Simulation summary

| formula | space group | system | functional | result |
|---|---|---|---|---|
| magnesium yttrium copper germanide Mg3Y3CuGe2 | P-62m | v_Y^{×}, 27-atom host supercell | GGA-PBEsol | D(E) averaged from about 0.4 eV below to about 0.4 eV above E_F 0.386 states/eV per atom |
| rock-salt indium phosphide | Fm-3m | Ir_In, 6.25% Ir doping | r²SCAN | D(E) averaged from about 0.4 eV below to about 0.4 eV above E_F 0.408 states/eV per atom |
| cesium silver lead chloride Cs2AgPbCl6 | I4/m | Ag_Cl^{×}, 40-atom host supercell | optB88-vdW | D(E) averaged from about 0.4 eV below to about 0.4 eV above E_F 0.155 states/eV per atom |
| CrNbCN | P4/mmm | - | LDA | D(E) averaged from about 0.4 eV below to about 0.4 eV above E_F 0.438 states/eV per atom; max. atomic spin moment m_s 2.245 Bohr magnetons |
| intermetallic Ba2MgAu6Al | R-3m | Sr_Ba, 1/6 substitution | r²SCAN | D(E) averaged from about 0.4 eV below to about 0.4 eV above E_F 0.383 states/eV per atom |
| In6AsSb5 | P4mm | - | GGA-PBEsol | D(E) averaged from about 0.4 eV below to about 0.4 eV above E_F 0.423 states/eV per atom |
| yttrium iridium silicide YIr2Si2 | Cmme | Ta_Y, 1/6 substitution | LAK | D(E) averaged from about 0.4 eV below to about 0.4 eV above E_F 0.390 states/eV per atom |
| copper(I) phosphide (Cu3P) | P63cm | v_Cu^{×} (site 4 of 4), 24-atom host supercell | r²SCAN | D(E) averaged from about 0.4 eV below to about 0.4 eV above E_F 0.165 states/eV per atom |
| scandium ruthenium nitride Sc15RuN16 | Im-3m | - | TASK | D(E) averaged from about 0.4 eV below to about 0.4 eV above E_F 0.144 states/eV per atom; spin polarization near E_F -69.09 %; max. atomic spin moment m_s 0.706 Bohr magnetons |
| iron aluminum germanide FeAlGe | I4mm | As_Ge, 1/9 substitution | mBEEF | D(E) averaged from about 0.4 eV below to about 0.4 eV above E_F 0.187 states/eV per atom; spin polarization near E_F 94.82 %; total magnetic moment per cell 10 Bohr magnetons; max. atomic spin moment m_s 1.378 Bohr magnetons |
| Y6PtTe3S2 | C2/m | - | HSE06 | D(E) averaged from about 0.4 eV below to about 0.4 eV above E_F 0.331 states/eV per atom |
| intermetallic TiTaCo2Al4 | P4mm | Ti_Ta^{×}, 32-atom host supercell | AM05 | D(E) averaged from about 0.4 eV below to about 0.4 eV above E_F 0.726 states/eV per atom |
| TiMo3C2N2 | P-6m2 | - | LDA | D(E) averaged from about 0.4 eV below to about 0.4 eV above E_F 0.526 states/eV per atom |
| hafnium titanium molybdenum nitride HfTi4MoN6 | C2/m | - | HSE03 | D(E) averaged from about 0.4 eV below to about 0.4 eV above E_F 0.321 states/eV per atom |
| Mo6PtNi | P4/mmm | - | HSE06 | D(E) averaged from about 0.4 eV below to about 0.4 eV above E_F 0.665 states/eV per atom |
| yttrium scandium selenide YScSe2 | P-3m1 | Sc_Se^{×}, 36-atom host supercell | HSE03 | D(E) averaged from about 0.4 eV below to about 0.4 eV above E_F 0.584 states/eV per atom |
| WSi4C5 | R3m | W-site vanadium, 1/4 substitution | r2SCAN+SOC | D(E) averaged from about 0.4 eV below to about 0.4 eV above E_F 0.204 states/eV per atom |
| MgNb2Ir3 | P4/mmm | - | GGA-PBEsol | D(E) averaged from about 0.4 eV below to about 0.4 eV above E_F 0.739 states/eV per atom |
| SrMo8C9 | R3m | far pair | AM05 | D(E) averaged from about 0.4 eV below to about 0.4 eV above E_F 0.490 states/eV per atom |
| titanium iridium germanide TiIrGe | P-62c | Sb_Ge, 1/12 substitution | HSE06 | D(E) averaged from about 0.4 eV below to about 0.4 eV above E_F 0.204 states/eV per atom |
| vanadium tungsten nitride VW3N4 | Pmm2 | C_i^{×}, 32-atom host supercell | GGA-PBEsol | D(E) averaged from about 0.4 eV below to about 0.4 eV above E_F 0.433 states/eV per atom |
| Hf3STe5 | P3m1 | As_Te (site 5 of 5), 1/20 substitution | r2SCAN+D3(BJ) | D(E) averaged from about 0.4 eV below to about 0.4 eV above E_F 0.196 states/eV per atom |
| TiSnPt2Se8 | P3m1 | Sb substituting for Sn, 1 in 4 | HSE06+D3(BJ) | D(E) averaged from about 0.4 eV below to about 0.4 eV above E_F 0.158 states/eV per atom |
| intermetallic Ba4ZnIn2 | I4/mmm | Pb_In, 1/8 substitution | r²SCAN | D(E) averaged from about 0.4 eV below to about 0.4 eV above E_F 0.861 states/eV per atom |
| Ca2Pd3Ag | P63/mmc | - | GGA-PBEsol | D(E) averaged from about 0.4 eV below to about 0.4 eV above E_F 0.416 states/eV per atom |
| Hf4Ti2CN5 | P3m1 | v_C^{×}, 48-atom host supercell | r2SCAN+SOC | D(E) averaged from about 0.4 eV below to about 0.4 eV above E_F 0.327 states/eV per atom |
| Sc2Zr2Fe2Si3Ge | Cm | - | r²SCAN | D(E) averaged from about 0.4 eV below to about 0.4 eV above E_F 0.628 states/eV per atom; mixing energy relative to ScZrFeGe2 and ScZrFeSi2 in the C2/m structure 17.40 meV/atom |
| lanthanum yttrium silver oxide La3YAg4O4 | I4mm | - | GGA-PBEsol | D(E) averaged from about 0.4 eV below to about 0.4 eV above E_F 0.224 states/eV per atom; mixing energy relative to LaAgO and YAgO in the P4/nmm structure 3.442 meV/atom |
| BaSrMg4 | F-43m | neutral Sr interstitial, 24-atom cell | GGA-PBEsol | D(E) averaged from about 0.4 eV below to about 0.4 eV above E_F 0.775 states/eV per atom |
| FeCo14Ge | P4/mmm | neutral Co vacancy (site 2 of 5), 32-atom cell | r²SCAN | D(E) averaged from about 0.4 eV below to about 0.4 eV above E_F 0.813 states/eV per atom; spin polarization near E_F -67.12 %; total magnetic moment per cell 52.21 Bohr magnetons; max. atomic spin moment m_s 2.827 Bohr magnetons |
| tricopper silicide (Cu3Si) | C2/m | - | HSE06 | D(E) averaged from about 0.4 eV below to about 0.4 eV above E_F 0.240 states/eV per atom |
| Ta6NbMo | Cmmm | neutral Nb-on-Ta antisite (next to 8 Ta), 32-atom cell | TM | D(E) averaged from about 0.4 eV below to about 0.4 eV above E_F 1.251 states/eV per atom |